First-principles data

* MgSb2 (Pna21): r2SCAN+D3(BJ)-ATM harmonic mean of the directional hole effective masses 0.642 m0